First-principles data

| Formula | Symmetry | Functional | Remark | Alloy formation enthalpy from the Imm2 parent compounds Be2Zn3O5 and Be2Mg3O5 [meV/atom] |
|---|---|---|---|---|
| Be2Mg2ZnO5 | Imm2, #44 | PBE+U | doubtful: it includes the strain energy of another functional's geometry | -5.384 |